| crystal | symmetry | case | method | remark | result |
|---|---|---|---|---|---|
| tetragonal titanium trialuminide | I4/mmm | Al monovacancy, Al3Ti-type structure | r2SCAN | this method missed its lab check on diffusion in compounds | basal-plane migration energy 0.93 eV; activation energy for diffusion in the basal plane (formation + migration), stoichiometric crystal at 300 °C 3.31 eV; diffusion barrier within the basal plane with the lowest metastable state along the pathway as the energy zero 0.66 eV; Em along c 1.34 eV; defect formation energy plus migration barrier along the c axis, stoichiometric crystal at 300 °C 3.71 eV |
| hexagonal ruthenium metal | P63/mmc | vacancy-mediated migration of Si, on the Ru sublattice, in a pair with one Ru vacancy | PBEsol on r2SCAN geometries | not checked against measurements | migration barrier within the (001) plane 1.85 eV; upper limit on the migration energy for diffusion in all three dimensions 1.87 eV; highest saddle-point energy for solute jumps, relative to the most stable solute–vacancy pair 0.67 eV; solute–vacancy binding energy (positive = attractive) 0.33 eV |
| Al3Zr | I4/mmm | Al-Zr divacancy, D023 structure | PBEsol | the same calculation in r2SCAN missed its lab check on diffusion in compounds; a lower path may exist | basal-plane migration energy 2.13 eV; activation energy for diffusion in the basal plane (formation + migration), stoichiometric crystal at 300 °C 5.23 eV; diffusion barrier within the basal plane with the lowest metastable state along the pathway as the energy zero 2.05 eV; Em along c 2.78 eV; defect formation energy plus migration barrier along the c axis, stoichiometric crystal at 300 °C 5.88 eV; activation energy for c-axis migration, measured from the lowest-lying metastable configuration on the path 2.53 eV |
| orthorhombic nickel monosilicide | Pnma | vacancy-mediated migration of Ru, substitutional on the Ni site, paired with a Ni vacancy, b < a < c setting | optB86b-vdW on r2SCAN geometries | not checked against measurements; activation energies built on it missed their lab check | energy barrier for migration parallel to [100] 2.73 eV; upper limit on the migration energy for diffusion in all three dimensions 2.91 eV; highest saddle-point energy for solute jumps, relative to the most stable solute–vacancy pair 2.91 eV |
| 3C-silicon carbide | - | diffusion of the O_{C}-V_{C} complex, path: the lowest for long-range travel, charge +2 | r2SCAN | not checked against measurements | diffusion barrier 4.94 eV |
| Ti5Si3 | P63/mcm | Ta migration by the interstitial mechanism | RPBE on r2SCAN geometries | not checked against measurements | energy barrier for migration parallel to [001] 1.17 eV; upper limit on the migration energy for diffusion in all three dimensions 3.08 eV; dissolution energy of Ta at the rate-limiting saddle point (reference: bulk tantalum) 4.04 eV; energy of the true interstitial relative to the lowest-energy configuration, in which it occupies a host site 0.45 eV; migration barrier for purely interstitial diffusion, without occupying a host lattice site 0.73 eV |
| cubic osmium monosilicide | Pm-3m | interstitial Os | r2SCAN | this method missed its lab check on diffusion in compounds; a lower path may exist; uses lower magnetic states in which it wasn't relaxed | diffusion barrier 0.80 eV; sum of defect formation energy and migration barrier, stoichiometric crystal at 300 °C 9.75 eV |
| tetragonal dimolybdenum nitride | I41/amd | Ag diffusing interstitially | HSE06 on r2SCAN geometries | not checked against measurements; the host's order may not be its lowest; the perfect host can distort, which makes this less sure; a lower, rearranged form of the interstitial may be missing; a hybrid on so coarse a k-mesh is unreliable in a metal | Em (3D) 2.02 eV |
| orthorhombic dinickel silicide | Pnma | Ni_Si-V_Si pair | r2SCAN | this method missed its lab check on diffusion in compounds; a lower path may exist; uses lower magnetic states in which it wasn't relaxed | migration energy along a 2.28 eV; Ea for diffusion ∥ a, including the formation energy, stoichiometric material at 300 °C 4.16 eV; Em along c 2.40 eV; defect formation energy plus migration barrier along the c axis, stoichiometric crystal at 300 °C 4.28 eV |
| cubic titanium mononitride | Fm-3m | vacancy-mediated migration of Na, on the Ti sublattice, in a pair with one Ti vacancy | RPBE on r2SCAN geometries | not checked against measurements; activation energies built on it missed their lab check | Em (3D) 3.49 eV; highest saddle-point energy for solute jumps, relative to the most stable solute–vacancy pair 2.27 eV |
| isolated Si adatom on C40-phase VSi2(0001) with mixed Si/V termination | - | surface reconstruction not considered | PBEsol | the same calculation in r2SCAN missed its lab check on pure metals' adatoms; uses lower magnetic states in which it wasn't relaxed; this ideal face wouldn't be stable in equilibrium; the path runs obliquely to this direction | diffusion barrier along the slower of two orthogonal surface directions 0.63 eV; activation energy of diffusion, formation plus migration (along the slower of two perpendicular surface axes, stoichiometric crystal at 300 °C) 0.91 eV; Em (faster of two perpendicular surface axes) 0.63 eV; activation energy of diffusion, formation plus migration (along the faster of two perpendicular surface axes, stoichiometric crystal at 300 °C) 0.91 eV |
| zinc(II) oxide | - | Mn diffusing interstitially, path: the lowest for long-range travel, charge +2 | r2SCAN | not checked against measurements | diffusion barrier 0.57 eV |